Calculated properties

Task: estimate the vdW-DF result for SnZnTa$_{4}$C$_{2}$ [P$\bar{6}$m2] (in the Ta$_{4}$ZnGaC$_{2}$ lattice).
Answer: electronic density of states near the Fermi level (within about 0.2 eV) 0.512 states/eV per atom

Q: What does DFT (PBEsol) give for CaCuBi [F-43m]?
A: The electronic density of states near the Fermi level (within about 0.2 eV) is 0.074 states/eV per atom, the Voigt–Reuss–Hill shear modulus is 34.27 GPa, the aggregate Young's modulus Y (VRH) is 85.07 GPa, the ΔE (vs. P63/mmc phase) is -4.77 meV atom⁻¹, the Hill-averaged Poisson ratio is 0.241 and the aggregate compressional wave velocity V$_{P}$ is 3.711 km/s.

Task: estimate the MS2 result for β-MoGe2 [I4/mmm].
Answer: electronic density of states near the Fermi level (within about 0.2 eV) 0.166 states/eV per atom and avg. Fermi velocity v$_{F}$ 4.011 10⁵ m/s

Q: What does AM05 give for TiNb2Pb [P42/mmc]?
A: The electronic density of states near the Fermi level (within about 0.2 eV) is 1.628 states/eV per atom and the highest spin moment of any atom is 0.000 Bohr magnetons.

Q: What does AM05 give for Cu$_{7}$Ni$_{2}$ [Immm]?
A: The electronic density of states near the Fermi level (within about 0.2 eV) is 0.669 states/eV per atom.

Task: estimate the DFT (PBEsol) result for TaScC$_{2}$ [Pmmn] (under uniaxial strain of -3% in the [100] direction, other dimensions fixed).
Answer: electronic density of states near the Fermi level (within about 0.2 eV) 0.150 states/eV per atom, strain energy per atom 17.14 meV atom⁻¹ and stress along the uniaxial loading direction (positive for tension) -16.19 GPa

Q: What does hybrid DFT (HSE06) give for Mn4CoGe [Cmmm]?
A: The electronic density of states near the Fermi level (within about 0.2 eV) is 0.397 states/eV per atom, the spin polarisation near the Fermi level is -30.98 % and the highest spin moment of any atom is 4.262 Bohr magnetons.

Q: What does DFT (r2SCAN) give for Co4Ag [R-3m] (on the lattice of Co4Cu)?
A: The electronic density of states near the Fermi level (within about 0.2 eV) is 0.637 states/eV per atom, the spin polarisation near the Fermi level is -62.11 % and the highest spin moment of any atom is 1.887 Bohr magnetons.

Task: estimate the DFT (r2SCAN) result for Pd$_{6}$ScGe$_{2}$ [P$\bar{6}$2m] (in the ScPd$_{6}$Sn$_{2}$ lattice).
Answer: electronic density of states near the Fermi level (within about 0.2 eV) 0.309 states/eV per atom, Voigt–Reuss–Hill shear modulus 16.87 GPa, aggregate Young's modulus Y (VRH) 47.73 GPa, elastic stiffness constant C$_{11}$ 127.4 GPa, elastic stiffness constant C$_{12}$ 113.6 GPa and elastic stiffness constant C$_{13}$ 72.27 GPa

Task: estimate the optB88-vdW result for Al$_{2}$Ag$_{5}$ [I4/mmm] (at 5 GPa).
Answer: electronic density of states near the Fermi level (within about 0.2 eV) 0.229 states/eV per atom

Task: estimate the BLYP result for NiAs-type niobium monosulfide (at 2.5 GPa).
Answer: electronic density of states near the Fermi level (within about 0.2 eV) 0.752 states/eV per atom and avg. Fermi velocity v$_{F}$ 4.722 10⁵ m/s

Task: estimate the DFT (r2SCAN) result for L12 Fe3Ga [Pm-3m].
Answer: electronic density of states near the Fermi level (within about 0.2 eV) 0.401 states/eV per atom, avg. Fermi velocity v$_{F}$ 3.575 10⁵ m/s, spin polarisation near the Fermi level -43.42 %, Voigt–Reuss–Hill shear modulus 57.70 GPa, aggregate Young's modulus Y (VRH) 155.5 GPa and elastic stiffness constant C$_{11}$ 190.7 GPa

Task: estimate the DFT (r2SCAN) result for Co$_{8}$Pt [I4/mmm].
Answer: electronic density of states near the Fermi level (within about 0.2 eV) 0.756 states/eV per atom, spin polarisation near the Fermi level -65.80 % and highest spin moment of any atom 1.934 Bohr magnetons

Task: estimate the DFT (r2SCAN) result for Zr$_{2}$In$_{2}$Se$_{3}$S$_{3}$ [Pm] (biaxial ε$_{∥}$ = +1%, (001) plane).
Answer: electronic density of states near the Fermi level (within about 0.2 eV) 0.546 states/eV per atom, strain energy per atom 1.386 meV atom⁻¹ and mean biaxial stress (tension positive) 0.673 GPa

Task: estimate the DFT (PBEsol) result for Hf2Zr2CN3 [R-3m].
Answer: electronic density of states near the Fermi level (within about 0.2 eV) 0.291 states/eV per atom

Q: What does DFT (r2SCAN) give for Cu$_{2}$NiCo$_{2}$ [R$\bar{3}$m]?
A: The electronic density of states near the Fermi level (within about 0.2 eV) is 0.751 states/eV per atom, the spin polarisation near the Fermi level is -63.31 % and the highest spin moment of any atom is 1.861 Bohr magnetons.

Q: What does r²SCAN+D3(BJ) give for 3R-Nb$_{2}$CS$_{2}$ (under uniaxial strain of +1.6% in the [11$\bar{2}$0] direction, other dimensions fixed)?
A: The electronic density of states near the Fermi level (within about 0.2 eV) is 0.315 states/eV per atom, the strain energy per atom is 3.361 meV atom⁻¹ and the stress along the uniaxial loading direction (positive for tension) is 4.339 GPa.

Q: What does MS-B86bl give for Pd6NiBi [P4/mmm] (-2% uniaxial strain along [001])?
A: The electronic density of states near the Fermi level (within about 0.2 eV) is 0.987 states/eV per atom, the spin polarisation near the Fermi level is -38.58 % and the highest spin moment of any atom is 1.143 Bohr magnetons.

Task: estimate the DFT (r2SCAN) result for Pd$_{3}$CuSr$_{2}$P$_{4}$ [P$\bar{4}$m2] (in the Sr$_{2}$CuNi$_{3}$P$_{4}$ lattice).
Answer: electronic density of states near the Fermi level (within about 0.2 eV) 0.319 states/eV per atom

Q: What does MVS give for In4NPAs2 [P3m1] (at 2 GPa)?
A: The electronic density of states near the Fermi level (within about 0.2 eV) is 0.041 states/eV per atom.

Task: estimate the rev-vdW-DF2 result for 1T-MoS2 [P-3m1] (at 1 GPa).
Answer: electronic density of states near the Fermi level (within about 0.2 eV) 0.436 states/eV per atom and avg. Fermi velocity v$_{F}$ 3.849 10⁵ m/s

Q: What does DFT (r2SCAN) give for In$_{3}$PdIrZr$_{3}$ [P$\bar{6}$]?
A: The electronic density of states near the Fermi level (within about 0.2 eV) is 0.401 states/eV per atom.

Q: What does HISS give for Ru$_{7}$V [Fm$\bar{3}$m] (in the VNi$_{7}$ lattice) (remark: doubtful)?
A: The electronic density of states near the Fermi level (within about 0.2 eV) is 0.565 states/eV per atom.

Task: estimate the TM result for Cu$_{2}$Co$_{3}$ [R$\bar{3}$m].
Answer: electronic density of states near the Fermi level (within about 0.2 eV) 0.736 states/eV per atom, spin polarisation near the Fermi level -58.88 % and highest spin moment of any atom 1.709 Bohr magnetons

Q: What does DFT-LDA give for Zn$_{2}$LaGeC [Cmcm] (biaxial ε$_{∥}$ = +0.8%, (001) plane)?
A: The electronic density of states near the Fermi level (within about 0.2 eV) is 0.417 states/eV per atom.

Q: What does HSEsol give for MgMnIrPt [F-43m] (remark: not the ground state)?
A: The electronic density of states near the Fermi level (within about 0.2 eV) is 0.303 states/eV per atom, the spin polarisation near the Fermi level is 13.84 %, the Voigt–Reuss–Hill shear modulus is 79.11 GPa, the aggregate Young's modulus Y (VRH) is 206.3 GPa, the elastic stiffness constant C$_{11}$ is 234.5 GPa and the elastic stiffness constant C$_{12}$ is 146.3 GPa.

Q: What does vdW-DF give for Li$_{5}$Pt [C2/m] (in the PtAu$_{5}$ lattice)?
A: The electronic density of states near the Fermi level (within about 0.2 eV) is 0.383 states/eV per atom.

Q: What does hybrid DFT (HSE06) give for Ni$_{2}$Nb$_{5}$ [I4/mmm] (at 8 GPa)?
A: The electronic density of states near the Fermi level (within about 0.2 eV) is 0.756 states/eV per atom.

Task: estimate the MGGAC result for Sc$_{2}$AsS [R$\bar{3}$m].
Answer: electronic density of states near the Fermi level (within about 0.2 eV) 0.360 states/eV per atom and avg. Fermi velocity v$_{F}$ 6.496 10⁵ m/s

Q: What does DFT (r2SCAN) give for TiSn$_{2}$Te$_{2}$Se$_{4}$ [C2/m] (biaxial ε$_{∥}$ = -3%, (001) plane)?
A: The electronic density of states near the Fermi level (within about 0.2 eV) is 0.372 states/eV per atom.

Task: estimate the DFT (PBEsol) result for A15 Cr$_{3}$Ge (biaxial ε$_{∥}$ = -3%, (111) plane) (remark: doubtful: the average over energy may be far from the value at the Fermi level itself, and can even change the other way).
Answer: electronic density of states near the Fermi level (within about 0.2 eV) 0.724 states/eV per atom

Task: estimate the AM05 result for Mo3Fe [Pm-3n].
Answer: electronic density of states near the Fermi level (within about 0.2 eV) 0.909 states/eV per atom and highest spin moment of any atom 1.734 Bohr magnetons